compound & space group & case & functional & interatomic separation r(C-Mg) for the 6 Mg atoms closest to C [angstrom] & stretching force constant between carbon and each of its 6 nearest magnesium atoms [eV/Å²] \\
\hline
MgO & Fm-3m & C on O's site, neutral, 2 unpaired electrons & GGA-PBEsol & 2.17 & 4.2 \\